Calculated properties

r2SCAN+SOC gives BaNi2P2 [I4/mmm] (P = 4.5 GPa) a density of states N(E) averaged over approximately EF ± 0.2 eV of 0.670 states/eV per atom.
DFT-r2SCAN predicts that ScNiAl2 [Cmcm] has a density of states N(E) averaged over approximately EF ± 0.2 eV of 0.387 states/eV per atom, a polycrystalline shear modulus in the Voigt-Reuss-Hill approximation of 72.85 GPa, a Hill-averaged Young's modulus of 180.0 GPa, a ν_VRH of 0.235, a polycrystalline longitudinal elastic wave velocity vl of 7.123 km/s and a S-wave velocity of the polycrystalline material of 4.191 km/s.
DFT (LDA) predicts that Li2MoBr6 [R-3] has a density of states N(E) averaged over approximately EF ± 0.2 eV of 0.592 states/eV per atom, an electron spin polarization in an energy window around EF of 100 % and a maximum spin magnetic moment on a single atom of 1.621 Bohr magnetons.
DFT-HSE06 predicts that Si4C3Ge [P-43m] ((001) biaxial strain, ε = -0.5%) has a density of states N(E) averaged over approximately EF ± 0.2 eV of 0.061 states/eV per atom.
rev-vdW-DF2 gives Hf2GeN [P63/mmc] ((0001) biaxial strain, ε = +1.2%) a density of states N(E) averaged over approximately EF ± 0.2 eV of 0.367 states/eV per atom and an average in-plane stress (tensile positive) of 2.196 GPa.
DFT-PBEsol gives B33 HfPt a density of states N(E) averaged over approximately EF ± 0.2 eV of 0.444 states/eV per atom, a mean carrier speed at the Fermi energy of 4.519 10⁵ m/s, a polycrystalline shear modulus in the Voigt-Reuss-Hill approximation of 61.45 GPa, a Hill-averaged Young's modulus of 166.8 GPa, a ν_VRH of 0.358 and a polycrystalline longitudinal elastic wave velocity vl of 4.034 km/s.
HSEsol gives MgCo [P4/mmm] a density of states N(E) averaged over approximately EF ± 0.2 eV of 0.448 states/eV per atom, an electron spin polarization in an energy window around EF of -36.85 % and a maximum spin magnetic moment on a single atom of 1.743 Bohr magnetons.
HISS gives WRh [Pmma] a density of states N(E) averaged over approximately EF ± 0.2 eV of 0.555 states/eV per atom and a mean carrier speed at the Fermi energy of 6.220 10⁵ m/s.
DFT-PBEsol predicts that ZrHf2TaN4 [P2/m] has a density of states N(E) averaged over approximately EF ± 0.2 eV of 0.343 states/eV per atom, a polycrystalline shear modulus in the Voigt-Reuss-Hill approximation of 170.7 GPa, a Hill-averaged Young's modulus of 429.7 GPa, a ν_VRH of 0.258, a polycrystalline longitudinal elastic wave velocity vl of 6.434 km/s and a S-wave velocity of the polycrystalline material of 3.672 km/s.
DFT (LDA) gives SiP [P63mc] a density of states N(E) averaged over approximately EF ± 0.2 eV of 0.293 states/eV per atom and a mean carrier speed at the Fermi energy of 7.680 10⁵ m/s.
DFT-PBEsol predicts that L12 TiPt3 has a density of states N(E) averaged over approximately EF ± 0.2 eV of 0.418 states/eV per atom and a mean carrier speed at the Fermi energy of 2.608 10⁵ m/s.
vdW-DF3-opt1 predicts that SnGe5 [Imm2] ((010) biaxial strain, ε = +1.5%) has a density of states N(E) averaged over approximately EF ± 0.2 eV of 0.057 states/eV per atom.
DFT-r2SCAN gives NiAl7 [Fm-3m] (remark: doubtful: the k-mesh, or the interpolation on it, may be too coarse) a density of states N(E) averaged over approximately EF ± 0.2 eV of 0.458 states/eV per atom.
Measurements on unstrained V2O3 (R-3c) find an ordered moment of 1.2 μB (for V). DFT-PBEsol gives corundum-type V2O3 [R-3c] (-2.4% biaxial strain in the (10-10) plane) a density of states N(E) averaged over approximately EF ± 0.2 eV of 0.378 states/eV per atom, an electron spin polarization in an energy window around EF of 38.94 % and a maximum spin magnetic moment on a single atom of 0.837 Bohr magnetons.
HSE03 gives Ni5SiAs [P4/mmm] (+1% uniaxial deformation along [001]) a density of states N(E) averaged over approximately EF ± 0.2 eV of 0.421 states/eV per atom, an elastic strain energy of 0.347 meV/atom and a σ (uniaxial, tension positive) of 1.166 GPa.
PBEsol+SOC predicts that CaNiCu2 [R3m] has a density of states N(E) averaged over approximately EF ± 0.2 eV of 0.457 states/eV per atom.
DFT-PBEsol predicts that Mo3Ag [Cmmm] has a density of states N(E) averaged over approximately EF ± 0.2 eV of 0.644 states/eV per atom, a mean carrier speed at the Fermi energy of 5.998 10⁵ m/s, a polycrystalline shear modulus in the Voigt-Reuss-Hill approximation of 55.62 GPa, a Hill-averaged Young's modulus of 154.1 GPa, a ν_VRH of 0.385 and a polycrystalline longitudinal elastic wave velocity vl of 5.325 km/s.
SCAN+rVV10 predicts that VS2 [R3m] (-2.4% uniaxial deformation along [1-100]) has a density of states N(E) averaged over approximately EF ± 0.2 eV of 0.200 states/eV per atom, a mean carrier speed at the Fermi energy of 1.554 10⁵ m/s, an electron spin polarization in an energy window around EF of -68.82 % and a maximum spin magnetic moment on a single atom of 0.985 Bohr magnetons.
DFT-r2SCAN gives Hf3S2Se3Te [P3m1] (-2.4% biaxial strain in the (0001) plane) a density of states N(E) averaged over approximately EF ± 0.2 eV of 0.165 states/eV per atom.
DFT-PBEsol predicts that HfMnAuRh [F-43m] has a density of states N(E) averaged over approximately EF ± 0.2 eV of 0.728 states/eV per atom, a mean carrier speed at the Fermi energy of 5.096 10⁵ m/s, an electron spin polarization in an energy window around EF of -21.96 %, an elastic stiffness c11 of 161.5 GPa, an elastic stiffness c12 of 171.2 GPa and an elastic stiffness c44 of 61.70 GPa.
OFR2 predicts that Ni2CuIn [P4/mmm] has a density of states N(E) averaged over approximately EF ± 0.2 eV of 0.355 states/eV per atom.
r2SCAN+SOC gives WMoN [C2/m] a density of states N(E) averaged over approximately EF ± 0.2 eV of 0.514 states/eV per atom.
r2SCAN+rVV10 gives TiNi5 [Cmmm] (-3% [001] uniaxial strain, lateral dimensions fixed) a density of states N(E) averaged over approximately EF ± 0.2 eV of 0.981 states/eV per atom, an elastic strain energy of 9.571 meV/atom and a σ (uniaxial, tension positive) of -9.742 GPa.
LAK predicts that NbRuIrMo [Pmmm] has a density of states N(E) averaged over approximately EF ± 0.2 eV of 0.966 states/eV per atom and a mean carrier speed at the Fermi energy of 5.439 10⁵ m/s.
DFT (LDA) gives Pd5InP [P4/mmm] a density of states N(E) averaged over approximately EF ± 0.2 eV of 0.153 states/eV per atom.
DFT-HSE06 predicts that SrN2 [I4/mmm] has a density of states N(E) averaged over approximately EF ± 0.2 eV of 0.366 states/eV per atom and a mean carrier speed at the Fermi energy of 6.875 10⁵ m/s.
DFT-HSE06 predicts that Y2Ir3Zn [R-3m] has a density of states N(E) averaged over approximately EF ± 0.2 eV of 0.486 states/eV per atom.
PBEsol+SOC gives MgScZn4 [Pmmm] a density of states N(E) averaged over approximately EF ± 0.2 eV of 0.448 states/eV per atom.
DFT-r2SCAN predicts that HfGaZn [Imma] (in the HfGaAl lattice) has a density of states N(E) averaged over approximately EF ± 0.2 eV of 0.510 states/eV per atom, a Drude plasma energy ħω_p averaged over directions of 3.962 eV and a ρ × λ (directional average) of 14.65 10⁻¹⁶ Ω m².
DFT-PBEsol gives TiB [I41/amd] a density of states N(E) averaged over approximately EF ± 0.2 eV of 0.559 states/eV per atom.
DFT (LDA) predicts that La2Ag3Zn [Cm] has a density of states N(E) averaged over approximately EF ± 0.2 eV of 0.797 states/eV per atom.
BEEF-vdW predicts that CaCu4As2 [R-3m] has a density of states N(E) averaged over approximately EF ± 0.2 eV of 0.176 states/eV per atom.